crystal, method, remark, result
CuInO₂ (01-12) [R-3m] deposited on CuRhO₂ (10-14) [R-3m], r2SCAN+rVV10, -, W_sep 1.04 J m-2; shortest interatomic distance across the interface 1.83 Å; interfacial dipole shift -1.11 eV
Pm-3m ZrIr3(111) on P6/mmm NbAu2(10-10), r2SCAN+rVV10, -, W_sep 5.56 J m-2; shortest interatomic distance across the interface 2.62 Å; work function of the film minus that of the substrate 0.734 eV
LiZnP (110) [F-43m] deposited on BiScO₃ (010) [Cc], r2SCAN+rVV10, -, W_sep 1.09 J m-2; shortest interatomic distance across the interface 1.81 Å
"TiSi (001) [Pnma] deposited on LaCuO₂ (11-20) [R-3m], fit 3", r2SCAN+rVV10, this method failed a lab check: work of separation, W_sep 1.66 J m-2
Hg₃S₂Cl₂ (100) [I2₁3] deposited on TiO₂ (100) [P4₂/mnm], r2SCAN+rVV10, -, W_sep 0.486 J m-2; shortest interatomic distance across the interface 2.16 Å; interfacial dipole shift -0.246 eV
Nb (110) [Im-3m] deposited on Fe₃Al (110) [Fm-3m], r2SCAN+rVV10, -, W_sep 4.50 J m-2; shortest interatomic distance across the interface 2.61 Å; work function of the film minus that of the substrate -0.155 eV
two-layer NiSe₂, r2SCAN+rVV10, this method failed a lab check: work of separation, work of separation W_sep 0.431 J m-2
Ti₃Ge (110) [I-4] deposited on GaSb (110) [F-43m], r2SCAN+rVV10, this method failed a lab check: work of separation, W_sep 1.92 J m-2
film of Os (0001) on LaAlO₃ (10−10) (rhombohedral perovskite structure), r2SCAN+rVV10, this method failed a lab check: a work of adhesion's change between two substrates, "W_sep 1.14 J m-2; effective work of adhesion min(W_sep, 2γ_metal) 1.14 J m-2; contact angle (CA) 133 deg"
CdS (10-10) [P6₃mc] deposited on TaON (11-1) [P2₁/c], r2SCAN+rVV10, -, W_sep 0.820 J m-2; shortest interatomic distance across the interface 2.32 Å; interfacial dipole shift 0.251 eV
YbHg (110) [Pm-3m] deposited on Mg (10-11) [P6₃/mmc], r2SCAN+rVV10, -, W_sep 1.66 J m-2; shortest interatomic distance across the interface 2.91 Å; work function of the film minus that of the substrate -0.447 eV
AgBr (100) [Fm-3m] deposited on WSe₂ (0001) [P6₃/mmc], r2SCAN+rVV10, -, W_sep 0.386 J m-2; shortest interatomic distance across the interface 3.34 Å; interfacial dipole shift 0.129 eV
Al₄CO₄ (010) [Cmc2₁] deposited on WS₂ (0001) [P6₃/mmc], r2SCAN+rVV10, -, W_sep 0.230 J m-2; shortest interatomic distance across the interface 2.99 Å; interfacial dipole shift -0.0720 eV
Zr₂Ni (110) [I4/mcm] deposited on ZnSiO₃ (100) [C2/c], r2SCAN+rVV10, this method failed a lab check: work of separation, W_sep 3.21 J m-2
"TaAs₂ (100) [C2/m] deposited on Ta₂Ni (110) [I4/mcm], fit 4", r2SCAN+rVV10, -, W_sep 4.18 J m-2; shortest interatomic distance across the interface 2.46 Å; work function of the film minus that of the substrate 0.965 eV
Ni₃Sn₄ (001) [C2/m] deposited on CrN (100) [Fm-3m], r2SCAN+rVV10, this method failed a lab check: work of separation, W_sep 1.90 J m-2
MoSe₂ (0001) [P6₃/mmc] deposited on LiF (100) [Fm-3m], r2SCAN+rVV10, -, W_sep 0.294 J m-2; shortest interatomic distance across the interface 3.09 Å; interfacial dipole shift 0.432 eV
P63/mmc Mg(10-10) on Fm-3m HfN(100), r2SCAN+rVV10, -, W_sep 1.46 J m-2; shortest interatomic distance across the interface 2.24 Å; work function of the film minus that of the substrate 1.42 eV
Fm-3m Ni(111) on P63/mmc Sr(0001), r2SCAN+rVV10, -, W_sep 2.52 J m-2; shortest interatomic distance across the interface 2.85 Å; work function of the film minus that of the substrate 2.14 eV
P63/mmc Be(0001) on Pm-3m BaZrO3(110), r2SCAN+rVV10, this method failed a lab check: work of separation, W_sep 1.53 J m-2
LiOH (001) [P4/nmm] deposited on Sr₂Ge (100) [Pnma], r2SCAN+rVV10, -, W_sep 0.712 J m-2; shortest interatomic distance across the interface 2.50 Å; interfacial dipole shift -1.71 eV
SiC₂N₄ (100) [Pn-3m] deposited on Ca₄Sb₂O (001) [I4/mmm], r2SCAN+rVV10, -, W_sep 0.368 J m-2; shortest interatomic distance across the interface 2.38 Å; interfacial dipole shift 0.643 eV
NdRhO₃ (001) [Pnma] deposited on BaTiO₃ (110) [P4mm], r2SCAN+rVV10, -, W_sep 3.13 J m-2; shortest interatomic distance across the interface 1.98 Å; interfacial dipole shift 0.272 eV
CaGeN₂ (001) [I-42d] deposited on Cs₂S (100) [Pnma], r2SCAN+rVV10, -, W_sep 0.694 J m-2; shortest interatomic distance across the interface 2.74 Å; interfacial dipole shift 2.31 eV